{"compound": "Ir4PtAl5 (110)", "space_group": "No. 123", "system": "8.3 Å film", "method": "DFT (LDA)", "work function [eV]": 5.1}